| crystal | case | theory | remark | result |
|---|---|---|---|---|
| β-Si3N4(0001) with mixed NH2 (6.0 per nm²) and NH (6.0 per nm²) termination | reaction N-Zr(NMe2)3* + NH3 → N-Zr(NH2)(NMe2)2* + HNMe2 (co-reactant's ligand exchange; following N-H* + Zr(NMe2)4 → N-Zr(NMe2)3* + HNMe2; the grafted Zr is bonded to one NH and one NH2 of the surface), 1.50 nm² cell | r2SCAN+rVV10 | not checked against measurements | E_ads before reaction (negative = bound) -0.70 eV; E(separated products) − E(separated reactants) 0.22 eV; energy change from the separated reactants to the separated products, at the energetically preferred site found -0.03 eV; pre-desorption reaction energy, from separated reactants to adsorbed products -0.46 eV; desorption energy of the volatile product 0.68 eV |
| otherwise H-passivated 4H-SiC(0001) surface with bilayer-high steps | reaction C2H4(g) → C2H4* (addition to dangling bonds; one C atom bonds to each site) at an atom of a step's edge and the lower terrace's nearest (bare C and bare Si), 2.62 nm² cell | r2SCAN+rVV10 | not checked against measurements | E_ads before reaction (negative = bound) -0.24 eV; ΔE_rxn from the separated reactants to the product -3.82 eV |
| Si(111) with one F on each top Si atom | etch step (*Si)3Si• + SF4(g) → (*Si)3SiF + SF3(g) (the dangling bond taking F from SF4), 1.15 nm² cell | HSE06-D3(BJ)//r2SCAN+rVV10 | not checked against measurements | E_ads before reaction (negative = bound) -0.30 eV; energy of reaction between the separated reactants and the separated products -1.53 eV; energy of the adsorbed product state with respect to the separated reactants -1.70 eV; energy to desorb the gaseous product 0.16 eV |
| α-cristobalite SiO2(101) slab with 4.9 single Si–OH groups per square nanometer of surface | reaction O-AlMe2* + OH → O-AlMe(OH)* + Me (ligand's substitution by a radical; following O-H* + AlMe3 → O-AlMe2* + CH4; the grafted Al is bonded to one O and one OH of the surface), 1.63 nm² cell | rev-vdW-DF2//r2SCAN+rVV10 | not checked against measurements; an electron probably moves on adsorption; the surface has already gained unpaired spins | adsorption energy E_ads of the reactant (negative = exothermic) -2.37 eV |
| hydroxylated monoclinic HfO2(001), with 7.6 bridging OH per nm² | reaction O-H* + ZrCl4 → O-ZrCl3* + HCl (first ligand exchange), 1.06 nm² cell | HSE06-D3(BJ)//r2SCAN+rVV10 | not checked against measurements | adsorption energy E_ads of the reactant (negative = exothermic) -3.11 eV; net energy change from isolated reactants to isolated products -1.77 eV; E_rxn at the preferred site among those considered (non-interacting reactants to non-interacting products) -2.21 eV; pre-desorption reaction energy E_rxn (vs. separated reactants) -2.39 eV; energy of desorption of the volatile reaction product 0.62 eV |
| clean Ge(001)-2×1 with −1.5% in-plane biaxial strain | reaction Si2H6(g) → SiH3* + SiH3* (dissociative adsorption; the two halves go to the two atoms of one dimer) at whichever two nearby dimer atoms give the lowest path (bare Ge and bare Ge), 2.48 nm² cell | RPBE//r2SCAN+rVV10 | not checked against measurements | E_ads before reaction (negative = bound) 0.44 eV; ΔE_rxn from the separated reactants to the product -1.01 eV |
| Si0.5Ge0.5(001) 2×1, H-covered, strained to Si, −2.0% | reaction Ge2H6(g) + H* → GeH3* + GeH4(g) (exchange with a surface group; the molecule's Ge atom gives one of its own H atoms to the leaving group, and takes the surface's) at a surface Si atom, 2.36 nm² cell | RPBE//r2SCAN+rVV10 | not checked against measurements; one random arrangement of the alloy | E_ads before reaction (negative = bound) 0.38 eV; E(separated products) − E(separated reactants) 0.03 eV; pre-desorption reaction energy, from separated reactants to adsorbed products 0.15 eV; desorption energy of the volatile product -0.12 eV |
| hydroxylated bixbyite In2O3(111) with 3.4×10¹⁴ cm⁻² bridging OH groups | reaction OH* + EtSH → SEt* + H2O (surface group's replacement), 1.78 nm² cell | rev-vdW-DF2//r2SCAN+rVV10 | not checked against measurements | E_ads before reaction (negative = bound) -0.72 eV; E(separated products) − E(separated reactants) -0.65 eV; pre-desorption reaction energy, from separated reactants to adsorbed products -1.38 eV; desorption energy of the volatile product 0.74 eV |
| amorphous InGaZnO4 surface with an OH density of 6.9 nm⁻² | reaction O-H* + AlMe3 → O-AlMe2* + CH4 (first ligand exchange), 1.16 nm² cell | HSE06-D3(BJ)//r2SCAN+rVV10 | not checked against measurements; one patch of a glass that a learned potential made | E_ads before reaction (negative = bound) -1.87 eV; E(separated products) − E(separated reactants) -3.03 eV; energy change from the separated reactants to the separated products, at the energetically preferred site found -3.23 eV; pre-desorption reaction energy, from separated reactants to adsorbed products -3.32 eV; desorption energy of the volatile product 0.29 eV |
| clean Si(001)-2×1 with a single As atom immediately beneath the site | reaction GeH4(g) → GeH3* + H* (dissociative adsorption) at the two atoms of one dimer (bare Si and bare Si), 2.36 nm² cell | RPBE//r2SCAN+rVV10 | not checked against measurements | E_ads before reaction (negative = bound) 0.14 eV; ΔE_rxn from the separated reactants to the product -1.60 eV |
| Y2O3(111) (bixbyite, Ia-3, fluorinated surface, 3.1 F/nm²) | ligand transfer F* + SiCl2(CH3)2 → Cl* + SiFCl(CH3)2, which hands Cl to a top Y atom (originally bonded to 3 O and 3 F), 1.94 nm² cell | ωB97M-V//r2SCAN+rVV10 | not checked against measurements | E_ads before reaction (negative = bound) -0.81 eV; energy of reaction between the separated reactants and the separated products -0.48 eV; energy of the adsorbed product state with respect to the separated reactants -1.40 eV; energy to desorb the gaseous product 0.92 eV |
| amorphous Al2O3 with 7.2 F/nm² | ligand transfer F* + Hhfac → hfac* + HF, which hands hfac to a top Al atom (originally bonded to 2 O and 2 F), 1.11 nm² cell | r2SCAN+rVV10 | not checked against measurements; one patch of a glass that a learned potential made; the surface is metastable, as it has a lower form | E_ads before reaction (negative = bound) -1.43 eV; energy of reaction between the separated reactants and the separated products -0.36 eV; energy of the adsorbed product state with respect to the separated reactants -0.63 eV; energy to desorb the gaseous product 0.28 eV; reaction energy ΔE = E(separated products) − E(separated reactants), lowest-energy surface structure found -0.64 eV |